We ran DFT (PBEsol) on intermetallic Pt2AgAu5 (I4/mmm) and found that its volume is 16.4 Å³ per atom. When BaMoSbO6 (P312) is calculated with SevenNet-l3i5 (machine-learned potential), the lowest optical phonon at the zone centre (negative if imaginary) is -123.0 cm⁻¹. We ran DFT (PBEsol) on FrCs3I4 (francium cesium iodide) (Cmmm) (remark: without LO-TO splitting) and found that its highest zone-center phonon frequency is 64 cm⁻¹. We ran r²SCAN+D3(BJ) on SbAsS2F2 (Pmn2_1) and found that its mean electron effective mass is 0.47 electron masses. We ran rMGGAC on Pb3Sn2HgTe6 (lead tin mercury telluride) (C2/m) and found that its density of states within about 0.4 eV of the Fermi level is 0.169 states/eV per atom. When CdSn3TeSSe2 (Amm2) is calculated with DFT (PBEsol), the formation energy is -0.38 eV per atom. When intermetallic AuAg2Sn (C2/m) is calculated with DFT-LDA, the calculated band gap is 0.00 eV. We ran hybrid DFT (HSE06) on ordered MgSe0.8Te0.2 (R3m) and found that its calculated band gap is 2.40 eV. We ran PET-OMat-S (machine-learned potential) on SrRuRhSi2 (strontium ruthenium rhodium silicide) (I-4m2) and found that its bulk modulus is 84 GPa. We ran r²SCAN+D3(BJ)-ATM on wolframite indium orthotantalate and found that its calculated smallest direct gap is 4.476 eV. When ScSnTe3 (scandium tin telluride) (P-31m) is calculated with rVV10, the volume is 34.2 Å³ per atom. We ran DFT (r2SCAN) on intermetallic CaCdAg4 (F-43m) and found that its electron-phonon coupling constant λ is 0.461 and its electrons' mean free path at 300 K is 8.515 nm. We ran DFT (PBEsol) on ZnCrF6 (R-3) (remark: without LO-TO splitting) and found that its highest zone-center phonon frequency is 628 cm⁻¹. We ran DFT (PBEsol) on SrMg3O4 (strontium magnesium oxide) (Cmmm) (remark: without LO-TO splitting) and found that its highest zone-center phonon frequency is 574 cm⁻¹. When P2Te2O7 (C2/m) is calculated with DFT (r2SCAN), the calculated smallest direct gap is 1.940 eV. We ran hybrid DFT (HSE06) on MgGeP2O8 (C2/m) (+2% uniaxial strain along [001], other dimensions held) and found that its calculated band gap is 5.50 eV. We ran PET-OMat-S (machine-learned potential) on Y2Co2RhSi (yttrium cobalt rhodium silicide) (C2/m) and found that its shear modulus (Hill average) is 50.97 GPa, its Young's modulus (Hill average) is 135.3 GPa, its Poisson's ratio (Hill average) is 0.327, its longitudinal speed of sound in a polycrystal is 5.203 km/s, its transverse speed of sound in a polycrystal is 2.636 km/s and its elastic Debye temperature is 348.4 K. When ordered Mg0.5Hg0.25Zn0.25Te (Pmm2) (+1.6% biaxial strain in the (100) plane) is calculated with DFT (r2SCAN) (remark: without LO-TO splitting), the highest zone-center phonon frequency is 257 cm⁻¹. We ran optB88-vdW on HfTa2N (hafnium tantalum nitride) (P4/nmm) and found that its density of states within about 0.2 eV of the Fermi level is 0.681 states/eV per atom. We ran LDA (VWN) on intermetallic CoPdAg2In (P3m1) and found that its density of states within about 0.2 eV of the Fermi level is 1.328 states/eV per atom, its spin polarisation near the Fermi level is -70.77 % and its largest spin moment on one atom is 1.767 μB. When CaScGe2 (calcium scandium germanide) (Amm2) is calculated with DFT (r2SCAN), the density of states within about 0.2 eV of the Fermi level is 0.566 states/eV per atom, the mean Fermi velocity is 3.739 10⁵ m/s, the Drude plasma energy (mean over directions) is 3.325 eV and the resistivity times mean free path, ρλ (mean over directions) is 18.85 10⁻¹⁶ Ω m². We ran DFT (r2SCAN) on YTiO (yttrium titanium oxide) (P4/nmm) (on the lattice of ScTiO) and found that its mean distance to the nearest neighbour is 2.240 Å and its mean distance from the Y site to its 5 nearest neighbours is 2.268 Å. When ScGaAlN3 (scandium gallium aluminum nitride) (I4mm) (+4.5% biaxial strain in the (110) plane) is calculated with PET-MAD-S 1.6+D3(BJ) (machine-learned potential), the energy relative to the unstrained cell is 44.08 meV/atom and the mean in-plane stress, positive in tension is 14.16 GPa. We ran PET-OMat-S+D3(BJ) (machine-learned potential) on NaZnAsO4 (I-4) and found that its elastic constant C44 is 26.85 GPa, its Poisson's ratio (Hill average) is 0.333, its longitudinal speed of sound in a polycrystal is 4.627 km/s, its transverse speed of sound in a polycrystal is 2.315 km/s and its elastic Debye temperature is 313.1 K.